Calculated properties

## C2H6/aminated m-HfO2(001) (3.8 μ-NH2 and 3.8 μ-OH per nm²), coverage 0.95 per nm², intact
rev-vdW-DF2//r²SCAN+rVV10 results
remark: not checked against measurements; the surface is metastable, as it has a lower form
E_ads (negative for stable adsorption): -0.25 eV

## ZnO (P6_3mc, #186), interstitial Cu at the threading screw (c-type) dislocation, Burgers vector [0001], line along [0001], lowest core structure found, one defect per 10.4 Å of line
dielectric-dependent r²SCAN hybrid on r²SCAN geometries results
remark: the same calculation in r2SCAN missed its lab check in Si
binding energy to the dislocation in charge state +1 (positive = attractive): 2.69 eV

## wurtzite Al0.67Sc0.33N(0001) capacitor with short-circuited Pt(111) electrodes, 8 cation planes thick, ordered alloy with zigzag chains of the rarer cation, fcc Pt strained to fit the film, abrupt single-domain model, with Ta in place of the metal of the electrode's first plane at its top interface, polarized away from the top interface
PBEsol on r²SCAN+rVV10 geometries results
remark: not checked against measurements; an electrode reconstructed
electric field across the film thickness (negative when opposing the polarisation): 7.7 MV/cm

## HfB2 (P6/mmm, #191), hafnium-site aluminum
DFT-r2SCAN results
remark: not checked against measurements; may not be converged with the cell's size
dissolution energy of Al with elemental bulk Al and Hf as reference states: 3.62 eV

## AlH(CH3)2(ad) → Al(CH3)2(ad) + H(ad) on Al/Rh-terminated RhAl(110) precovered with 15.8 × 10¹⁴ Al atoms/cm², 1.01 nm² cell
optB88-vdW//rev-vdW-DF2 results
remark: this method puts whole depositions too far uphill; the surface itself rearranges
reaction energy E_rxn, non-interacting separate adsorbates: 0.23 eV

## the reaction Mo(PF3)3* → Mo(PF3)2* + PF3* on Mo/N-terminated β-Mo2N(001)
rev-vdW-DF2 results
remark: this method puts whole depositions too far uphill
reaction energy E_rxn, non-interacting separate adsorbates: -0.15 eV

## reaction Al(dmap)(CH3)2* → Al(CH3)2* + dmap* on Al/Ni-terminated NiAl(110) precovered with 2.4 dmap per nm², 1.64 nm² cell, dmap: 1-dimethylamino-2-propoxide
r²SCAN+rVV10//rev-vdW-DF2 results
remark: the same calculation in rev-vdW-DF2 missed its lab check on clean surfaces' barriers; the layer has a lower arrangement that the search missed; the layer rearranges into a higher form than its reference, and a lower one may exist
transition-state energy relative to the adsorbed reactant: 1.64 eV
transition-state energy referenced to the vapor-phase reactant: 1.07 eV

## a-Hf2Si2O5N2, reaction Si-O + NH3 → Si-NH2 + H-O of one molecule with one Si-O bond, mean over 3 typical bonds
r²SCAN+rVV10 results
remark: barely checked against measurements; a learned potential made the glass; probably about 0.2 eV too low, to judge by coupled cluster on molecules; the search is unsure in glasses with a metal; a higher saddle may lie on the way; at some sites a higher saddle may lie on the way; at some sites it includes a lasting rearrangement of the glass
transition-state energy relative to the gas-phase molecule and pristine glass: 2.79 eV

## ferroelectric Pca2_1 Hf0.5Zr0.5O2(001) film sandwiched between Ta-terminated TaN(111) electrodes under short-circuit conditions, 8 cation planes thick, ordered alloy, rock-salt TaN strained to fit the film, abrupt single-domain model, polarization counted from cubic fluorite, with 1/2 H added for each outermost cation at its top interface, polarized away from the top interface, at the interface that the polarization points away from
r²SCAN+rVV10 results
remark: not checked against measurements
number of contacts per unit area between film H and electrode Ta atoms: 5.0 per nm²
shortest H(film)–Ta(electrode) distance: 1.82 angstrom
mean contact distance d(H_film–Ta_electrode): 1.94 angstrom
number of contacts per unit area between film O and electrode Ta atoms: 22.7 per nm²
shortest O(film)–Ta(electrode) distance: 2.11 angstrom
mean contact distance d(O_film–Ta_electrode): 2.18 angstrom

## Al substituting for Ni at the coincidence interface of Si-terminated NiSi2(111) with O-terminated α-quartz SiO2(0001), one solute atom per 0.88 nm², matched at 7:4 surface cells, rotated by 19.1°, SiO2 strained by 2.4% and 2.4%
RPBE results
remark: the same calculation in r2SCAN missed its lab check; an idealized interface, with no sites tried inside the SiO2; the partner has distorted; the conductor would break within itself first; the bare oxygen-rich face may have a lower form
change in ideal work of separation per segregant atom, Rice-Wang thermodynamic model, segregant on the NiSi2 fracture surface (negative if embrittling): -1.20 eV

## (101) surface of α-cristobalite SiO2 with 4.9 Q³ silanols/nm², band of the rock of CH3 bonded to O (2 modes per cell) at the reacting site after the step O-HfCl3* + MeOH → O-HfCl2(OMe)* + HCl (earlier: HfCl4 binds at O-H and loses Cl as HCl), 1.6 nm² cell
rev-vdW-DF2 results
remark: not checked against measurements; the product may have lower forms
out-of-plane IR intensity per cell: 1.8 km/mol

## Si(110) with one F on each top Si atom, etch step F(g) → F (on its neighbour Si), with the surface's Si-Si parted (the first reaction of F• near the Si-Si chain bond of (*Si)(*SiF)2SiF), 1.25 nm² cell
HSE06-D3(BJ)//r²SCAN+rVV10 with a CCSD(T) cluster correction results
remark: not checked against measurements
reaction energy relative to the separated reactants: -3.42 eV